DFT results

According to GFN1-xTB (tight binding), a sheet of MoSe₂ (uniaxial Δa/a_0 = -0.5%, with a the shortest lattice vector) has an energy relative to the unstrained cell of 0.188 meV/atom and a uniaxial stress, positive in tension of -0.376 N/m.